Relaxed structures from a DFT study of interstitial K at the 90° Shockley partial in Si (Fd-3m)

They can include metastable forms and reference structures, such as a clean host or a free molecule. Learned potentials proposed many of the starting structures, and made any amorphous part.

The defect in the dipole's cell (KSi576, net moment 0.9 μB), relaxed in r2SCAN:
577
Lattice="18.8433 -18.9121 -0.0004 21.0148 18.9121 -0.0003 0 0 15.3992" pbc="T T T"
Si 16.46 -12.998 0.024
Si 23.099 -12.978 0.034
Si 18.675 -12.204 0.025
Si 25.271 -12.134 0.033
Si 11.928 -9.845 0.014
Si 7.48 -6.649 0.039
Si 9.71 -5.788 0.035
Si 35.891 0.386 0.047
Si 35.372 2.722 0.048
Si 32.938 6.67 0.01
Si 28.49 9.868 0.021
Si 15.187 12.158 0.045
Si 21.771 12.198 0.02
Si 17.38 12.94 0.003
Si 23.982 12.996 0.033
Si 17.312 15.273 0.018
Si 21.032 -16.148 0.072
Si 16.564 -15.356 0.06
Si 9.704 -3.372 0.056
Si 31.95 -2.838 0.149
Si 5.085 -2.747 0.089
Si 38.095 -0.409 0.087
Si 8.652 2.899 0.12
Si 4.361 3.579 0.084
Si 23.893 15.355 0.066
Si 19.468 16.135 0.058
Si 4.763 -0.391 0.235
Si 2.514 0.407 0.151
Si 9.098 0.621 0.518
Si 32.497 -0.602 0.721
Si 11.365 0.627 1.417
Si 28.795 -0.467 1.726
Si 15.743 -0.402 1.688
Si 24.636 0.408 1.721
Si 19.886 -3.552 1.83
Si 26.443 -3.553 1.844
Si 13.151 -3.479 1.815
Si 15.447 -2.747 1.816
Si 22.118 -2.74 1.828
Si 34.746 -0.628 1.792
Si 22.386 -0.391 1.763
Si 18 0.389 1.758
Si 18.284 2.737 1.818
Si 24.945 2.752 1.836
Si 11.778 2.91 1.778
Si 20.517 3.545 1.834
Si 27.233 3.501 1.846
Si 13.993 3.595 1.8
Si 14.054 5.934 1.843
Si 13.039 -13.07 1.938
Si 15.286 -12.251 1.937
Si 15.275 -9.868 1.912
Si 21.952 -9.838 1.913
Si 28.523 -9.791 1.87
Si 17.51 -9.074 1.906
Si 10.811 -9.028 1.943
Si 24.149 -9.025 1.908
Si 30.739 -6.776 1.874
Si 17.547 -6.708 1.869
Si 24.168 -6.679 1.876
Si 10.83 -6.624 1.947
Si 13.085 -5.859 1.869
Si 19.778 -5.911 1.866
Si 26.376 -5.897 1.864
Si 28.659 -2.818 1.873
Si 31.58 2.728 1.917
Si 34.081 3.445 1.921
Si 20.632 5.902 1.868
Si 27.321 5.877 1.885
Si 29.575 6.648 1.948
Si 16.262 6.696 1.868
Si 22.862 6.699 1.879
Si 9.689 6.804 1.858
Si 16.287 9.039 1.911
Si 29.602 9.046 1.948
Si 22.903 9.06 1.913
Si 11.903 9.818 1.868
Si 18.488 9.835 1.913
Si 25.131 9.851 1.924
Si 18.462 12.186 1.947
Si 17.731 -16.152 1.974
Si 19.92 -15.347 1.989
Si 19.796 -12.992 1.952
Si 21.993 -12.192 1.953
Si 32.93 -6.015 1.993
Si 6.326 -5.883 1.97
Si 6.258 -3.512 2.004
Si 35.092 -2.924 1.969
Si 8.478 -2.649 2.017
Si 39.079 0.402 2.04
Si 5.448 2.77 2.022
Si 7.574 3.665 2.032
Si 7.512 5.997 1.963
Si 25.116 12.22 1.955
Si 20.66 12.98 1.951
Si 20.571 15.331 1.98
Si 22.76 16.144 1.999
Si 32.906 -3.693 2.078
Si 1.46 -0.406 2.074
Si 30.919 0.341 2.167
Si 5.82 0.423 2.189
Si 8.098 -0.311 2.377
Si 12.381 -0.307 3.412
Si 14.671 0.402 3.589
Si 27.749 0.371 3.638
Si 16.546 -3.549 3.747
Si 12.031 -2.649 3.732
Si 19.072 -0.409 3.69
Si 25.548 -0.396 3.704
Si 21.319 0.404 3.702
K 33.121 1.173 3.715
Si 14.999 2.746 3.717
Si 17.221 3.532 3.746
Si 10.778 3.761 3.728
Si 18.633 -9.847 3.835
Si 25.223 -9.823 3.838
Si 14.161 -9.061 3.833
Si 20.847 -9.055 3.831
Si 27.42 -9.048 3.797
Si 14.195 -6.679 3.796
Si 20.869 -6.699 3.796
Si 27.415 -6.729 3.789
Si 29.635 -6.056 3.79
Si 16.445 -5.912 3.789
Si 23.081 -5.896 3.795
Si 29.636 -3.751 3.789
Si 23.168 -3.544 3.762
Si 18.803 -2.759 3.752
Si 25.379 -2.751 3.759
Si 28.288 2.69 3.811
Si 21.598 2.753 3.757
Si 23.85 3.552 3.767
Si 17.327 5.888 3.787
Si 23.965 5.912 3.801
Si 10.782 6.067 3.771
Si 12.999 6.745 3.772
Si 19.542 6.688 3.797
Si 26.214 6.688 3.816
Si 19.579 9.045 3.834
Si 13.002 9.067 3.796
Si 26.254 9.065 3.846
Si 15.206 9.82 3.846
Si 21.792 9.842 3.843
Si 21.02 -16.156 3.928
Si 16.616 -15.34 3.891
Si 16.453 -12.987 3.868
Si 23.087 -12.992 3.884
Si 18.672 -12.204 3.868
Si 25.258 -12.156 3.882
Si 11.925 -9.862 3.862
Si 7.481 -6.651 3.89
Si 9.711 -5.789 3.884
Si 9.707 -3.373 3.905
Si 5.083 -2.749 3.942
Si 37.987 -0.454 3.932
Si 35.729 0.298 3.892
Si 35.443 2.759 3.86
Si 4.351 3.569 3.936
Si 30.679 5.838 3.907
Si 32.928 6.646 3.874
Si 28.491 9.866 3.875
Si 15.183 12.15 3.906
Si 21.769 12.2 3.877
Si 17.363 12.963 3.886
Si 23.981 12.995 3.885
Si 17.293 15.308 3.94
Si 23.89 15.353 3.921
Si 19.467 16.112 3.918
Si 31.756 -2.861 3.984
Si 2.505 0.401 4.013
Si 8.653 2.9 3.969
Si 30.609 3.442 3.96
Si 4.759 -0.393 4.092
Si 31.003 -0.652 4.44
Si 9.103 0.622 4.367
Si 11.368 0.628 5.265
Si 28.843 -0.669 5.402
Si 15.745 -0.402 5.539
Si 18.002 0.387 5.61
Si 24.557 0.422 5.645
Si 11.778 2.912 5.627
Si 13.992 3.596 5.649
Si 28.52 -9.793 5.72
Si 30.733 -6.783 5.726
Si 17.55 -6.703 5.72
Si 24.137 -6.713 5.726
Si 26.339 -5.955 5.712
Si 13.087 -5.86 5.717
Si 19.779 -5.91 5.719
Si 19.881 -3.553 5.686
Si 26.366 -3.628 5.69
Si 13.153 -3.48 5.664
Si 28.569 -2.961 5.688
Si 15.449 -2.747 5.666
Si 22.11 -2.744 5.688
Si 22.335 -0.393 5.655
Si 18.284 2.735 5.669
Si 24.922 2.76 5.706
Si 20.517 3.543 5.686
Si 27.206 3.525 5.73
Si 14.053 5.935 5.693
Si 20.632 5.9 5.719
Si 16.262 6.693 5.719
Si 22.862 6.698 5.731
Si 9.689 6.803 5.709
Si 11.904 9.813 5.723
Si 17.701 -16.157 5.842
Si 19.898 -15.357 5.843
Si 13.084 -13.036 5.794
Si 19.781 -13.002 5.802
Si 15.312 -12.224 5.793
Si 21.979 -12.207 5.802
Si 15.287 -9.851 5.762
Si 21.935 -9.855 5.763
Si 17.519 -9.066 5.756
Si 24.13 -9.052 5.759
Si 10.813 -9.03 5.792
Si 10.832 -6.625 5.796
Si 32.911 -5.971 5.818
Si 6.328 -5.884 5.82
Si 34.995 -2.783 5.846
Si 34.187 3.497 5.816
Si 27.313 5.893 5.752
Si 7.511 5.996 5.813
Si 29.57 6.658 5.822
Si 16.287 9.035 5.764
Si 22.903 9.059 5.764
Si 29.603 9.053 5.808
Si 18.486 9.834 5.765
Si 25.132 9.851 5.776
Si 18.458 12.184 5.805
Si 25.118 12.219 5.805
Si 20.653 12.987 5.807
Si 32.847 -3.631 5.893
Si 6.262 -3.513 5.853
Si 8.481 -2.649 5.865
Si 1.409 -0.408 5.912
Si 34.595 -0.443 5.939
Si 38.997 0.391 5.885
Si 31.897 2.689 5.936
Si 5.449 2.769 5.871
Si 7.575 3.665 5.881
Si 20.565 15.342 5.85
Si 22.754 16.147 5.852
Si 5.83 0.424 6.035
Si 8.105 -0.311 6.226
Si 32.197 0.283 6.279
Si 12.382 -0.307 7.262
Si 27.97 0.319 7.383
Si 14.672 0.403 7.439
Si 25.69 -0.403 7.505
Si 14.197 -6.675 7.648
Si 20.872 -6.697 7.65
Si 27.417 -6.731 7.641
Si 29.638 -6.055 7.645
Si 16.448 -5.91 7.641
Si 23.085 -5.894 7.649
Si 29.632 -3.751 7.627
Si 16.546 -3.548 7.6
Si 23.176 -3.539 7.619
Si 18.802 -2.759 7.609
Si 25.393 -2.749 7.61
Si 12.033 -2.649 7.581
Si 19.054 -0.408 7.557
Si 21.292 0.408 7.581
Si 14.996 2.748 7.568
Si 28.356 2.666 7.618
Si 21.589 2.755 7.617
Si 17.219 3.53 7.596
Si 23.841 3.559 7.633
Si 10.778 3.762 7.578
Si 17.326 5.885 7.637
Si 10.782 6.067 7.622
Si 13 6.743 7.624
Si 19.54 6.687 7.646
Si 13.002 9.064 7.65
Si 16.454 -12.997 7.724
Si 23.085 -12.992 7.733
Si 18.67 -12.208 7.723
Si 25.257 -12.157 7.732
Si 11.93 -9.857 7.712
Si 18.633 -9.849 7.687
Si 25.223 -9.825 7.689
Si 14.167 -9.056 7.684
Si 20.847 -9.055 7.684
Si 27.421 -9.05 7.65
Si 7.482 -6.648 7.742
Si 9.713 -5.789 7.733
Si 30.705 5.815 7.748
Si 23.962 5.918 7.658
Si 26.209 6.697 7.677
Si 32.946 6.654 7.724
Si 19.579 9.042 7.682
Si 26.254 9.071 7.702
Si 15.199 9.837 7.686
Si 21.791 9.843 7.691
Si 28.492 9.871 7.731
Si 15.168 12.174 7.734
Si 21.77 12.201 7.724
Si 17.349 12.989 7.724
Si 23.981 12.998 7.732
Si 21.017 -16.154 7.775
Si 16.556 -15.357 7.756
Si 9.708 -3.373 7.754
Si 31.765 -2.889 7.848
Si 5.087 -2.745 7.786
Si 37.938 -0.406 7.822
Si 2.499 0.402 7.836
Si 35.667 0.389 7.843
Si 35.356 2.748 7.761
Si 8.653 2.901 7.819
Si 30.682 3.402 7.813
Si 4.349 3.568 7.784
Si 17.254 15.342 7.766
Si 23.895 15.357 7.767
Si 19.431 16.15 7.767
Si 4.755 -0.391 7.924
Si 9.106 0.623 8.215
Si 31.293 -0.626 8.314
Si 11.369 0.63 9.115
Si 29.03 -0.617 9.21
Si 15.736 -0.402 9.395
Si 26.42 -3.588 9.538
Si 13.151 -3.479 9.516
Si 19.891 -3.547 9.539
Si 28.636 -2.903 9.534
Si 15.446 -2.747 9.518
Si 22.124 -2.738 9.542
Si 22.397 -0.39 9.487
Si 17.99 0.389 9.472
Si 24.654 0.406 9.456
Si 18.276 2.737 9.522
Si 24.956 2.752 9.542
Si 11.779 2.913 9.478
Si 20.506 3.545 9.538
Si 13.992 3.599 9.501
Si 14.052 5.94 9.546
Si 15.32 -12.214 9.645
Si 15.294 -9.843 9.614
Si 21.947 -9.844 9.614
Si 28.522 -9.793 9.573
Si 17.525 -9.059 9.608
Si 10.816 -9.029 9.642
Si 24.143 -9.036 9.61
Si 30.74 -6.781 9.581
Si 17.556 -6.697 9.572
Si 24.159 -6.693 9.577
Si 10.832 -6.624 9.646
Si 13.086 -5.859 9.568
Si 19.787 -5.905 9.572
Si 26.366 -5.924 9.564
Si 27.254 3.496 9.552
Si 20.628 5.9 9.568
Si 27.331 5.874 9.587
Si 16.26 6.699 9.563
Si 22.855 6.704 9.582
Si 9.689 6.803 9.56
Si 16.285 9.043 9.602
Si 22.901 9.064 9.613
Si 11.905 9.815 9.576
Si 18.484 9.841 9.606
Si 25.128 9.859 9.625
Si 18.457 12.193 9.636
Si 20.654 12.993 9.647
Si 17.708 -16.145 9.684
Si 19.903 -15.348 9.691
Si 13.092 -13.018 9.654
Si 19.792 -12.993 9.653
Si 21.989 -12.197 9.652
Si 32.922 -5.981 9.673
Si 6.326 -5.874 9.666
Si 6.262 -3.506 9.7
Si 35.002 -2.772 9.701
Si 8.482 -2.647 9.713
Si 39.062 0.41 9.714
Si 31.962 2.653 9.739
Si 5.447 2.77 9.72
Si 34.181 3.524 9.678
Si 7.573 3.665 9.731
Si 7.511 5.996 9.664
Si 29.588 6.64 9.663
Si 29.609 9.043 9.653
Si 25.117 12.225 9.653
Si 20.562 15.349 9.678
Si 22.755 16.149 9.692
Si 32.865 -3.649 9.753
Si 1.447 -0.402 9.752
Si 34.635 -0.423 9.813
Si 5.825 0.424 9.875
Si 8.102 -0.309 10.069
Si 32.361 0.318 10.144
Si 12.375 -0.306 11.113
Si 28.062 0.327 11.217
Si 25.762 -0.392 11.347
Si 14.663 0.403 11.291
Si 12.03 -2.649 11.431
Si 19.077 -0.408 11.399
Si 21.33 0.404 11.414
Si 14.995 2.747 11.418
Si 17.215 3.536 11.447
Si 10.778 3.763 11.429
Si 18.643 -9.839 11.538
Si 25.231 -9.815 11.54
Si 14.17 -9.051 11.535
Si 20.857 -9.045 11.535
Si 27.428 -9.037 11.501
Si 14.199 -6.672 11.498
Si 20.886 -6.688 11.501
Si 27.433 -6.715 11.493
Si 29.654 -6.032 11.499
Si 16.45 -5.906 11.491
Si 23.101 -5.882 11.499
Si 29.665 -3.724 11.483
Si 16.548 -3.545 11.45
Si 23.204 -3.527 11.468
Si 18.806 -2.756 11.458
Si 25.43 -2.733 11.46
Si 28.392 2.672 11.464
Si 21.596 2.755 11.456
Si 23.847 3.553 11.461
Si 17.323 5.892 11.485
Si 23.964 5.913 11.498
Si 10.782 6.07 11.474
Si 19.539 6.688 11.493
Si 26.212 6.692 11.507
Si 12.998 6.752 11.478
Si 19.58 9.041 11.523
Si 13.001 9.076 11.507
Si 26.254 9.069 11.542
Si 15.207 9.827 11.534
Si 21.79 9.846 11.539
Si 21.019 -16.15 11.625
Si 16.574 -15.343 11.605
Si 16.468 -12.985 11.573
Si 23.09 -12.986 11.585
Si 18.681 -12.198 11.573
Si 25.262 -12.15 11.583
Si 11.932 -9.849 11.566
Si 7.479 -6.64 11.584
Si 9.712 -5.786 11.582
Si 9.706 -3.371 11.604
Si 5.086 -2.745 11.635
Si 38.034 -0.399 11.643
Si 35.809 0.419 11.626
Si 35.38 2.762 11.6
Si 30.734 3.381 11.625
Si 4.351 3.573 11.635
Si 30.72 5.804 11.593
Si 32.951 6.666 11.578
Si 28.487 9.881 11.564
Si 15.189 12.158 11.58
Si 21.769 12.204 11.567
Si 17.366 12.98 11.566
Si 23.981 12.999 11.58
Si 17.287 15.33 11.597
Si 23.893 15.357 11.612
Si 19.458 16.15 11.606
Si 31.805 -2.882 11.709
Si 2.522 0.408 11.683
Si 8.653 2.902 11.669
Si 4.769 -0.388 11.775
Si 9.097 0.623 12.066
Si 31.409 -0.607 12.208
Si 11.362 0.628 12.966
Si 29.121 -0.581 13.072
Si 15.74 -0.401 13.239
Si 22.417 -0.389 13.331
Si 17.996 0.391 13.308
Si 24.683 0.408 13.291
Si 11.777 2.91 13.327
Si 28.528 -9.78 13.425
Si 17.559 -6.693 13.421
Si 24.175 -6.68 13.429
Si 30.748 -6.744 13.444
Si 13.086 -5.857 13.418
Si 19.79 -5.901 13.419
Si 26.384 -5.903 13.416
Si 26.455 -3.565 13.393
Si 13.151 -3.477 13.365
Si 19.897 -3.544 13.385
Si 28.674 -2.857 13.387
Si 15.446 -2.746 13.367
Si 22.132 -2.735 13.385
Si 18.281 2.739 13.368
Si 24.946 2.756 13.376
Si 20.515 3.547 13.383
Si 27.226 3.51 13.366
Si 13.991 3.595 13.35
Si 14.053 5.934 13.393
Si 20.63 5.904 13.416
Si 27.322 5.885 13.425
Si 16.26 6.698 13.416
Si 22.86 6.7 13.427
Si 9.692 6.813 13.412
Si 11.906 9.842 13.434
Si 17.712 -16.146 13.536
Si 19.907 -15.344 13.544
Si 13.107 -13.009 13.501
Si 19.796 -12.989 13.504
Si 15.33 -12.205 13.494
Si 21.993 -12.191 13.504
Si 15.298 -9.837 13.464
Si 21.954 -9.837 13.465
Si 17.528 -9.055 13.458
Si 10.813 -9.02 13.489
Si 24.151 -9.024 13.461
Si 10.831 -6.619 13.496
Si 32.949 -5.997 13.517
Si 6.326 -5.881 13.517
Si 35.056 -2.782 13.524
Si 34.206 3.533 13.524
Si 7.515 6.003 13.514
Si 29.57 6.678 13.472
Si 16.287 9.041 13.457
Si 22.902 9.061 13.459
Si 29.601 9.067 13.485
Si 18.491 9.825 13.451
Si 25.131 9.852 13.472
Si 18.47 12.17 13.475
Si 25.116 12.221 13.502
Si 20.66 12.988 13.497
Si 20.572 15.343 13.525
Si 22.763 16.148 13.542
Si 32.927 -3.673 13.589
Si 6.258 -3.51 13.551
Si 8.478 -2.648 13.564
Si 1.477 -0.399 13.6
Si 34.828 -0.411 13.552
Si 39.107 0.415 13.558
Si 31.994 2.668 13.579
Si 5.452 2.773 13.569
Si 7.577 3.67 13.581
Si 5.823 0.426 13.733
Si 8.099 -0.31 13.924
Si 32.628 0.367 13.939
Si 12.377 -0.307 14.962
Si 28.086 0.349 15.064
Si 14.668 0.402 15.138
Si 19.07 -0.406 15.237
Si 25.773 -0.392 15.194
Si 21.317 0.407 15.245
Si 14.197 -6.673 15.348
Si 20.882 -6.69 15.348
Si 27.47 -6.665 15.345
Si 16.447 -5.908 15.339
Si 23.097 -5.882 15.346
Si 16.547 -3.546 15.297
Si 23.202 -3.527 15.314
Si 18.803 -2.756 15.301
Si 25.428 -2.731 15.305
Si 12.03 -2.649 15.282
Si 14.997 2.746 15.267
Si 28.329 2.704 15.283
Si 21.599 2.755 15.305
Si 17.219 3.534 15.296
Si 30.608 3.495 15.339
Si 23.854 3.552 15.311
Si 10.777 3.76 15.278
Si 17.326 5.89 15.336
Si 23.965 5.913 15.348
Si 10.782 6.066 15.322
Si 13 6.743 15.323
Si 19.541 6.689 15.346
Si 13.005 9.064 15.348
Si 18.638 -9.845 15.387
Si 25.248 -9.794 15.389
Si 14.166 -9.053 15.383
Si 20.853 -9.048 15.384
Si 27.448 -9 15.351
Si 29.691 -5.922 15.359
Si 29.737 -3.573 15.36
Si 30.686 5.876 15.397
Si 26.214 6.687 15.36
Si 19.579 9.045 15.38
Si 26.254 9.065 15.394
Si 15.206 9.826 15.391
Si 21.793 9.841 15.389
